SiO$_{2}$(101) (α-cristobalite, 4.9 single silanols/nm²), band of the O-H stretch of weakly hydrogen-bonded OH bonded to Si (one mode per cell) at the reacting site after the step O-H* + Si(nPr)(OMe)3 → O-Si(OMe)3* + C3H8, cell covering 1.6 square nanometres by r2SCAN+rVV10 (remark: such values missed their lab check in r2SCAN+rVV10; the product may have lower forms; rough for a hydrogen-bonded group) -> anharmonic wavenumber (Morse estimate) 3530 cm-1